HSE06+D3(BJ) gives an O vacancy near the interface of amorphous HfO$_2$ on monolayer WSe$_2$ (3.2 Å from interface 1 in a-HfO$_2$, coordinated by 3 Hf) (remark: one site in one model; a nearby site is lower; a lower state of another sort isn't counted; the defect moves or rebonds away from this site; a lower structure may be missing; this method missed its lab check) a vertical +1 → +2 transition level above the valence band maximum of monolayer WSe$_2$ of 1.16 eV, a reorganization energy in the final charge state, q = +1 → +2 of 0.23 eV and a mass-weighted displacement ΔQ between charge states +2 and +1 of 2.6 amu^½ Å.